m-HfO$_2$, pair made of a substitutional Si impurity at the Hf site and an interstitial N atom, charge +2, spin 1/2, about C1 symmetry, nucleus: O with 3 Hf at 2.05 to 2.13 Å, 2.51 Å from the atom with the most spin; hybrid DFT (HSE06); ¹⁷O principal hyperfine coupling constant (smallest in magnitude): -2.86 MHz; ¹⁷O HFC principal value A$_{ii}$ (second largest in magnitude): -3.07 MHz; principal component of A(¹⁷O) with the largest absolute value: -9.22 MHz; core contribution to the ¹⁷O Fermi contact term: 1.31 MHz
monoclinic ZrO2 [P21/c], W on Zr's site, charge 0, spin 1, about C1 symmetry, nucleus: O with 1 W at 2.12 Å and 3 Zr at 2.15 to 2.26 Å, 2.12 Å from the atom with the most spin; hybrid DFT (HSE06); ¹⁷O principal hyperfine coupling constant (smallest in magnitude): 0.52 MHz; ¹⁷O HFC principal value A$_{ii}$ (second largest in magnitude): 4.38 MHz; principal component of A(¹⁷O) with the largest absolute value: -5.72 MHz; core contribution to the ¹⁷O Fermi contact term: 1.38 MHz
ordered Hf$_{0.5}$Zr$_{0.5}$O$_2$ [Pc], pair made of a substitutional Al impurity at the Zr site and a substitutional Al impurity at the Zr site, polar orthorhombic phase, Hf and Zr in alternate (001) planes, charge -1, spin 1/2, about C1 symmetry, nucleus: O with 1 Al at 2.04 Å, 1 Zr at 2.04 Å, 1 Hf at 2.14 Å and 1 O at 2.24 Å, 2.24 Å from the atom with the most spin; hybrid DFT (HSE06) (remark: this charge is never the stable one); ¹⁷O principal hyperfine coupling constant (smallest in magnitude): -24.1 MHz; ¹⁷O HFC principal value A$_{ii}$ (second largest in magnitude): -24.9 MHz; principal component of A(¹⁷O) with the largest absolute value: -131 MHz; core contribution to the ¹⁷O Fermi contact term: 30.0 MHz